Computed values

According to rev-vdW-DF2, a single S vacancy in suspended monolayer 2H-MoS2 subjected to 4% equibiaxial tension (remark: not checked against measurements) has a formation enthalpy of the neutral defect relative to α-S of 3.29 eV, a defect formation energy in the neutral charge state, Mo-rich limit of 2.02 eV and a defect formation energy in the neutral charge state, S-rich limit of 3.29 eV. According to rev-vdW-DF2, P on Se's site beside a vacancy of Se in the same plane in free-standing monolayer 2H-WSe2 (remark: not checked against measurements) has a formation energy when neutral (from black P and solid Se) of 3.95 eV. At the rev-vdW-DF2 level, a complex of substitutional O_B and a neighboring H adatom in an isolated h-BN monolayer (remark: the same atoms are lower as another defect; depends on the cell's size; not checked against measurements) shows a formation energy when neutral (from O2 gas, H2 gas and α-B) of 5.03 eV. According to r²SCAN+rVV10, substitutional P on the S sublattice next to an adjacent V_S in the same S sublayer of unsupported monolayer 2H-WS2 (remark: not checked against measurements) has a formation energy when neutral (from black P and α-S) of 5.12 eV.